Calculated properties

At the HSE06 level, V_N-C_N in β-trisilicon tetranitride shows a trap level E_t − E_v (0/+2) of 1.10 eV, a trap depth E_c − E_t (0/+2) of 4.67 eV, a trap level E_t − E_v (-1/0) of 3.52 eV, a trap depth E_c − E_t (-1/0) of 2.26 eV, a trap level E_t − E_v (-2/-1) of 3.76 eV and a trap depth E_c − E_t (-2/-1) of 2.02 eV.
According to r2SCAN with HSE06 band edges, Na1 O4 Rh1 Zr1 (No. 74) has a Fermi-level limit for hole doping measured upward from the top of the valence band of 0.70 eV and an n-type Fermi-level limit below the conduction band edge of 1.71 eV.
According to HSE06, Cuᵢ in beta-salt of tartar has a trap level E_t − E_v (-1/+1) of 3.87 eV and a trap depth E_c − E_t (-1/+1) of 1.92 eV.
According to HSE06, the (110) facet of Ca3 Cu1 Ir1 O6 (No. 15) (terminated by O over Ca, from the bulk band edges) has an electron affinity χ of 3.0 eV.
At the HSE06 level, the (101̄) facet of S1 Se5 Sr6 (No. 12) (terminated by S1 Se5 Sr6 over S1 Se5 Sr6, from the bulk band edges) shows an electron affinity χ of 2.0 eV.
According to r2SCAN, the (001) facet of As2 Ni5 O12 (No. 12) (terminated by 3 O over 3 Ni and, on the other side, terminated by 3 O over As) has a mean surface energy γ of 1.07 J/m² and a mean direction-averaged surface stress (tensile positive) of 2.3 N/m.
According to r2SCAN+rVV10 with HSE06 band edges, Cd_Sn in As4 Be1 Cd1 Sn2 (No. 82) (2b (0, 0, 0.5)) (remark: further charges may be stable) has a trap level E_t − E_v (-2/-1) of 0.14 eV and a trap depth E_c − E_t (-2/-1) of 0.70 eV.
At the r2SCAN with HSE06 band edges level, V_Sr in O10 Si3 Sr1 Y2 (No. 2) shows a no. of unpaired electrons for defect charge +2 of 0.00, a no. of unpaired electrons for defect charge +1 of 1, a no. of unpaired electrons for defect charge 0 of 0.00, a no. of unpaired electrons for defect charge -1 of 1 and a no. of unpaired electrons for defect charge -2 of 0.00.
According to r2SCAN with HSE06 band edges, V_O in dimagnesium silicate (No. 36) (Wyckoff position 4a (0, 0.29, 0.64)) (remark: further charges may be stable) has a no. of unpaired electrons for defect charge +2 of 0.00, a no. of unpaired electrons for defect charge +1 of 1 and a no. of unpaired electrons for defect charge 0 of 0.00.
At the DD-RSH-CAM level, Y_Sr in strontium yttrate (No. 63) shows a trap level E_t − E_v (0/+1) of 6.14 eV and a trap depth E_c − E_t (0/+1) of 0.03 eV.
According to r2SCAN, the (102̄) facet of Al1 Nb1 O5 Sr1 (No. 15) (terminated by 2 O over SrAlNbO) has an energy of occupied surface states above the valence band maximum of 0.38 eV and a scalar surface stress ½ Tr f (positive if tensile) of -0.7 N/m.
According to r2SCAN, Hᵢ-Cl_O in m-zirconium(IV) oxide (remark: the host may rearrange around Cl_O(+3)) has an E_bind (positive means attraction) for Cl_O⁺³ + Hᵢ⁺¹ → (Cl_O–Hᵢ)⁺⁴ of -0.24 eV.
At the r2SCAN+rVV10 level, C1 S1 Ta2 Te1 (No. 156) shows a volume per atom of 18 Å^3/atom.
At the r2SCAN level, the (1̄11) facet of B2 Cu1 O16 S4 (No. 2) (terminated by a half layer of O over 2 O, B, O, a half layer of O and O, from the bulk band edges) shows an electron affinity χ of 7.1 eV.
At the r2SCAN with HSE06 band edges level, V_Ga in Ga2 Mg1 N4 Si1 (No. 121) (in the growth regime where the defect forms most readily) shows a defect formation energy with E_F halfway between the VBM and CBM of 6.94 eV.
According to HSE06, the (110) facet of As1 Bi1 Ca2 O6 (No. 36) (terminated by O over CaO, from the bulk band edges) has an ionization energy of 6.1 eV.
At the r2SCAN level, the (110) facet of Ga2 Ta3 (No. 127) (terminated by a half layer of Ta₂Ga₂ over Ga) shows an outward relaxation of surface Ga atoms relative to the slab center of -0.04 Å and an outward relaxation of surface Ta atoms relative to the slab center of -0.37 Å.
At the r2SCAN+rVV10 level, the (210) facet of maslovite (BiPtTe) (terminated by a half layer of Pt over BiTe) shows a scalar surface stress ½ Tr f (positive if tensile) of 1.0 N/m.
At the r2SCAN level, antimony dissolved at low concentration in In2 O1 Sc6 (No. 225) (remark: it replaces In; with a chemical potential of -1.53 eV for the replaced atom) shows a solution energy E_sol (elemental solute reference) of -2.13 eV.
At the r2SCAN level, the (110) facet of Ho1 K1 O12 P4 (No. 15) (terminated by O over Ho, from the bulk band edges) (remark: 4f levels left out) shows an electron affinity χ of 1.1 eV.
According to r2SCAN, the (100) surface of CuIrO4 (Cmmm) (ending in O over CuIrO2) has a γ_surf of 1.1 J/m².
According to r2SCAN+U, the (100) facet of cubic potassium trifluoromanganate (terminated by MnF₂ over KF, from the bulk band edges) has an electron affinity χ of 1.0 eV.
At the r2SCAN with HSE06 band edges level, N_O in wolframite-type scandium orthotantalate (Wyckoff site 4g, x = 0.28, y = 0.39, z = 0.06) shows a no. of unpaired electrons for defect charge +3 of 0.00, a no. of unpaired electrons for defect charge +1 of 0.00, a no. of unpaired electrons for defect charge 0 of 1 and a no. of unpaired electrons for defect charge -1 of 0.00.
At the r2SCAN with HSE06 band edges level, V_O in Ba2 Hf1 O4 (No. 139) (Wyckoff site 4e at 0, 0, 0.16, growth conditions giving the lowest defect formation energy) (remark: further charges may be stable) shows a defect formation energy with E_F halfway between the VBM and CBM of -1.08 eV.
At the r2SCAN level, the (101̄) facet of Al1 Cu1 V2 (No. 11) (terminated by Al over Cu and, on the other side, terminated by V over V) shows a mean surface energy γ of 2.32 J/m² and a mean direction-averaged surface stress (tensile positive) of 2.2 N/m.
At the r2SCAN level, a chemically disordered alloy of Sc₀.₅Hf₀.₅Ru (No. 221) shows a mean Sc–Ru NN distance of 2.79 Å and a mean Hf–Ru NN distance of 2.77 Å.
According to RPA+ on r2SCAN's orbitals, interstitial aluminum diffusion in gallium monoarsenide (+3 charge state) has a ΔE_m for three-dimensional migration of 0.94 eV.
At the r2SCAN with HSE06 band edges level, interstitial H in PtSnSe (Pca21) (in the growth that favours it most) shows a formation energy (charge +1, Fermi level at VBM) of 1.04 eV and a formation energy (charge 0, Fermi level at VBM) of 1.68 eV.
According to r2SCAN+U, a neutral Fe vacancy in alpha-Fe2O3 (R-3c) (Fe-rich) has a Δμ_tot of 2 μ_B.
At the r2SCAN level, the (10-10) surface of Zr2RuAl3 (P63/mmc) (ending in Zr2Al over 2 Al) shows an outward relaxation of surface Al atoms relative to the slab center of 0.06 Å and an outward relaxation of surface Zr atoms relative to the slab center of -0.15 Å.
According to r2SCAN+rVV10 with HSE06 band edges, S_Se in tetraindium triselenide (No. 58) (at (0.35, 0.1, 0), Wyckoff 4g, synthesis conditions most conducive to this defect) has a defect formation energy with E_F halfway between the VBM and CBM of 0.06 eV.
According to r2SCAN, a self-trapped electron polaron in wurtzite-derived Mg₂PN₃ has a polaron binding energy of 0.02 eV, a level position below the CBM of 2.15 eV and a lattice deformation energy of 2.13 eV.